DFT results

| crystal | system | method | remark | O K-edge XAS onset shift vs. the same atom in the defect-free structure [eV] | O K-edge XANES centroid shift (same atom, with defect minus without) [eV] |
|---|---|---|---|---|---|
| low-density amorphous InGaZnO4 (5.24 g/cm³) | O atom (neighbours Ga at 1.91 Å (which has 4 O), Zn at 1.92 Å (4 O), Ga at 1.94 Å (4 O), Zn at 2.43 Å (4 O); 2.71 Å from the defect) at an O vacancy (charge +2; the missing O was bonded to 2 In and 2 Zn; nearest metals In at 2.0 Å, Zn at 2.2 Å, Zn at 2.3 Å, Ga at 3.4 Å and Ga at 3.8 Å) | r²SCAN with half a core hole | such values missed their lab check; a learned potential made the glass; includes a lasting rearrangement of the glass | -0.10 | -0.20 |
| amorphous In-Ga oxide (In:Ga = 1:1) | O atom (of a hydroxyl; neighbours Ga at 1.88 Å (which has 4 O), Ga at 2.12 Å (5 O), In at 2.39 Å (6 O); H at 0.999 Å; 1.0 Å from the defect) at interstitial H (charge +1; as a hydroxyl; nearest metals Ga at 2.3 Å, Ga at 2.3 Å, Ga at 2.5 Å, Ga at 2.9 Å and In at 3.2 Å) | r²SCAN with half a core hole | such values missed their lab check; a learned potential made the glass | 1.46 | 1.31 |
| amorphous InGaZnO_x (In/Ga/Zn molar ratio 1/3/6) | O atom (neighbours Zn at 1.86 Å (which has 3 O), Ga at 1.89 Å (4 O), Zn at 1.95 Å (3 O), Zn at 2.17 Å (3 O); 2.7 Å from the defect) at an O vacancy (charge 0; the missing O was bonded to 1 Ga and 2 Zn; nearest metals Zn at 1.6 Å, Ga at 1.6 Å, Zn at 2.2 Å, Zn at 2.6 Å and Ga at 3.3 Å) | r²SCAN with a full core hole | such values missed their lab check; a learned potential made the glass | -0.34 | 0.05 |
| amorphous InGaZnO_x (In/Ga/Zn molar ratio 5/1/3) | O atom (of a hydroxyl; neighbours In at 2.18 Å (which has 6 O), Zn at 2.20 Å (6 O), In at 2.25 Å (6 O); H at 0.978 Å; 0.98 Å from the defect) at interstitial H (charge +1; as a hydroxyl; nearest metals In at 2.6 Å, Zn at 2.6 Å, In at 2.6 Å, In at 2.6 Å and In at 2.7 Å) | LAK with a full core hole on r²SCAN geometries | such values missed their lab check; a learned potential made the glass | 2.38 | 1.04 |
| amorphous InGaZnO_x (In/Ga/Zn molar ratio 1/1/2) | O atom (neighbours Zn at 1.90 Å (which has 3 O), Zn at 1.98 Å (4 O), Zn at 2.00 Å (4 O), In at 2.24 Å (6 O); 2.55 Å from the defect) at an O vacancy (charge +2; the missing O was bonded to 2 In and 2 Zn; nearest metals Zn at 2.1 Å, In at 2.1 Å, In at 2.5 Å, Zn at 2.7 Å and Zn at 3.3 Å) | r²SCAN with half a core hole | such values missed their lab check; a learned potential made the glass | -0.24 | -0.10 |
| amorphous indium zinc oxide with an atomic In:Zn ratio of 1:1 | O atom (neighbours Zn at 2.06 Å (which has 4 O), Zn at 2.07 Å (5 O), In at 2.07 Å (5 O), In at 2.19 Å (5 O); 2.52 Å from the defect) at an O vacancy (charge +2; the missing O was bonded to 3 In and 1 Zn; nearest metals Zn at 2.1 Å, In at 2.4 Å, In at 2.6 Å, In at 2.7 Å and Zn at 2.8 Å) | r²SCAN with half a core hole | such values missed their lab check; a learned potential made the glass | -0.43 | -0.28 |
| amorphous InGaZnO_x (In/Ga/Zn molar ratio 5/1/6) | O atom (neighbours Ga at 1.85 Å (which has 4 O), Zn at 2.03 Å (4 O), In at 2.13 Å (5 O); 3.26 Å from the defect) at an O vacancy (charge +2; the missing O was bonded to 3 In; nearest metals In at 2.3 Å, In at 2.5 Å, In at 3.0 Å, In at 3.2 Å and In at 3.3 Å) | r²SCAN with half a core hole | such values missed their lab check; a learned potential made the glass; includes a lasting rearrangement of the glass | -0.53 | 0.27 |
| amorphous InGaZnO_x (In/Ga/Zn molar ratio 3/1/1) | O atom (neighbours Ga at 1.92 Å (which has 4 O), Zn at 1.99 Å (4 O), In at 2.15 Å (5 O), In at 2.48 Å (6 O); 2.55 Å from the defect) at an O vacancy (charge 0; the missing O was bonded to 2 In, 1 Ga and 1 Zn; nearest metals In at 1.4 Å, Ga at 1.7 Å, Zn at 2.5 Å, In at 2.5 Å and In at 3.7 Å) | LAK with a full core hole on r²SCAN geometries | such values missed their lab check; a learned potential made the glass | -0.09 | -0.24 |